[r2SCAN+rVV10] H-precovered GaN(000-1), neutral P atom on N's site, 0.75 ML H coverage, 1.05 nm² surface cell: mean length of the P atom's bonds to the host (in the top atomic layer (a covered site)) = 2.27 Å, mean host–P bond length for substitutional P at a threefold site in the top atomic layer = 2.28 Å, mean P–host bond distance with P in the 3rd atomic layer = 2.23 Å, ⟨d(P–host)⟩, layer 5 = 2.21 Å
[harmonic transition-state theory on optB88-vdW//rev-vdW-DF2] H transfer from adsorbed CH3NCHC(CH2)OH to the Ni/Si-terminated NiSi(010) surface (unit cell with b < a < c) to give CH3NCHC(CH2)O* and H* (remark: the same calculation in rev-vdW-DF2 missed its lab check on barriers): log10 k_fwd (s⁻¹) at 200 °C = 11.4, log10 k_fwd (s⁻¹) at 300 °C = 11.7, log10 k_fwd (s⁻¹) at 400 °C = 12.0, log10 of the reverse rate constant in s⁻¹ at 300 °C, per site at unit coverages = 2.7, log10 of the reactive sticking coefficient at 300 °C = 0.0
[ωB97M-V/C-PCM//B3LYP-D4] the aqueous cleavage of the Si-C bond of Si(OH)3-CH3 (a cluster model of a low-k organosilicate) by acid hydrolysis with H3O⁺, 1 further explicit water, etchant at 1 mol/L, an alternative to the lowest path found, direct path with no adduct (remark: this method missed its lab check; with so few waters the barrier may be far off): Gibbs free energy barrier at 25 °C (largest rise from the reactants or any preceding minimum) = 157.0 kJ/mol
[PBEsol on rescaled r2SCAN geometries] one additional N atom incorporated in an amorphous Ta75Si25 matrix, one supercell, lowest-energy site, neighbors Ta 2.09, Ta 2.11, Ta 2.17, Ta 2.18, Ta 2.26, Ta 2.26 Å, no zero-point energy (remark: not checked against measurements; a learned potential made the glass): absorption energy per atom at the most stable site relative to N2 gas = -2.98 eV
[LC-ωPBE-D3(BJ)/SMD//B3LYP-D4] aqueous Ge–O cleavage reaction between F⁻ and Ge(OH)F2-OSiH3 (a molecular model of the oxide of SiGe), 3 extra explicit H2O, [etchant] = 1 M, associative pathway (remark: this method missed its lab check): ΔGRC relative to isolated reactants (T = 25 °C) = 22.2 kJ/mol, free energy of the Ge–O bond-forming transition state TS1 relative to the isolated reactants at 25 °C = 24.7 kJ/mol, relative free energy ΔG of the adduct IM1 at 25 °C (separated reactants taken as zero) = -4.5 kJ/mol, relative free energy at 25 °C of the adduct formed as the second intermediate, with the sum of the isolated reactants set to zero = -23.0 kJ/mol, Gibbs free energy of TS3 (Ge–F bond formation with H transfer) relative to the separated reactants at 25 °C = 15.2 kJ/mol, Gibbs free energy of the third intermediate (adduct) relative to the separated reactants at 25 °C = 6.4 kJ/mol
[DFT-LDA] polar orthorhombic (Pca21) HfO2 with Mg on 3.12% of the cation sites and Nb on 6.25% of the cation sites, zero stress, one Hf29Nb2MgO64 SQS supercell, best unconstrained minimum-energy path found for switching 32 f.u. (remark: not checked against measurements): ferroelectric switching barrier = 54.0 meV per formula unit
[r2SCAN meta-GGA] zinc-blende AsGa (space group F-43m, no. 216), complex of Li at an interstitial site and a Mg-for-Ga substitution, net charge 0 e (remark: such values missed their lab check; one k-point can split like atoms by about 0.3 eV): initial-state chemical shift of the As 3d binding energy with respect to the defect-free host, averaged over 2 atoms located 2.1 Å from the center of the defect = -0.33 eV, initial-state chemical shift of the As 3d binding energy with respect to the defect-free host, averaged over 2 atoms located 3.5 Å from the center of the defect = -0.56 eV, initial-state chemical shift of the As 3d binding energy with respect to the defect-free host, averaged over 2 atoms located 3.6 Å from the center of the defect = 0.15 eV
[r2SCAN meta-GGA] InP (space group F-43m), interstitial Ni at the P core of the 30° Shockley partial, Burgers vector 1/6⟨112⟩, line along ⟨110⟩, glide plane (111), core structure: glide set, with its core atoms paired along the line, one defect per 16.7 Å of line: Ni nearest-neighbour distance at the dislocation core (q = -1) = 2.16 Å, net atomic charge of Ni at the dislocation core from Löwdin population analysis, charge state -1 = 0.62 e, Hirshfeld-projected atomic moment of nickel at the dislocation core for defect charge -1 = 0.71 Bohr magnetons, distance of the lowest-energy site from the dislocation core centre, charge state -1 = 0.5 Å, ΔV/V (Voronoi) of its most favorable site in the clean core (q = -1) = 0.7 %
[HSE06 on r2SCAN+rVV10 geometries] non-polar orthorhombic (Pbcn) HfO2 with La on 6.25% of the cation sites and H on 3.12% of the anion sites, stress-free, one quasi-random Hf30La2O62H2 cell (remark: not checked against measurements): E_HOMO − E_HOMO(polar Pca2_1 phase), anion-aligned = -0.23 eV, anion-aligned conduction band edge, with the polar Pca21 phase's conduction band edge as zero = 0.19 eV
[LAK on r2SCAN geometries] non-crystalline Ga-Zn oxide of metal composition Ga:Zn = 2:1, O atom (bonded to 2 Ga and 1 Zn; 2.59 Å from the defect) at interstitial H (charge -1; as H on metal; nearest metals Ga at 1.5 Å, Ga at 2.6 Å, Ga at 2.8 Å, Ga at 3.1 Å and Zn at 3.1 Å) (remark: such values missed their lab check; a learned potential made the glass; usually not the lowest form at this charge; includes a lasting rearrangement of the glass): C_Q(¹⁷O) = 5.40 MHz
[DFT-LDA] polar orthorhombic (Pca21) ZrO2 with Sc on 6.25% of the cation sites and Mo on 3.12% of the cation sites, 0 GPa, one Zr29Sc2MoO64 quasirandom supercell, spatially uniform +P to −P switching, tetragonal pathway (remark: the same calculation in r2SCAN+rVV10 missed its lab check; real films switch at far lower fields): forward-switching intrinsic Ec, from the steepest gradient of the energy–polarization path = 9.6 MV/cm, intrinsic switching field from the maximum slope of the energy path, backward = 10.2 MV/cm
[harmonic transition-state theory on r2SCAN+rVV10//rev-vdW-DF2] HCHO* → HCO* + H* on Mo(110) already carrying 1.8 × 10¹⁴ CH2CHCHCH2/cm², supercell area of 1.12 nm² (remark: the same calculation in rev-vdW-DF2 missed its lab check on clean surfaces' barriers; the layer has a lower arrangement that the search missed): log10 k_fwd (s⁻¹) at 200 °C = 9.9, log10 k_fwd (s⁻¹) at 300 °C = 10.5, log10 k_fwd (s⁻¹) at 400 °C = 10.9, log10 of the reverse rate constant in s⁻¹ at 300 °C, per site at unit coverages = 3.5